Computed values

| Formula | System | Theory | Shortest bond from adsorbate B to surface Ru [Å] | Shortest bond from adsorbate H to surface Ru [Å] | Longest B-H bond length within the adsorbate [Å] |
|---|---|---|---|---|---|
| BH2 on Ru(0001) with 11.8 preadsorbed O atoms per nm² | surface cell area 1.02 nm² | rev-vdW-DF2 | 2.14 | 1.73 | 1.37 |